Compound; System; Theory; Remark; Computed gap of the cell at Γ (before the molecule comes) [eV]; Computed gap of the cell at Γ (with the molecule beside it, before it reacts) [eV]; Computed gap of the cell at Γ (in the product) [eV]
Si36N22C28H54 model of a-SiCN:H at 39 at% H; reaction Si-N + NH3 → Si-NH2 + H-N of one molecule with one Si-N bond, local environment of one bond selected as typical: 1.72 Å long, 3 N and 1 C on the attacked Si, 1 H and 2 Si on the outgoing N, whose other bonds lie at 118° and 128° to it; PBE0-D3(BJ) on r2SCAN+rVV10 geometries; the glass is a bond-switching model; 5.67; 5.61; 5.74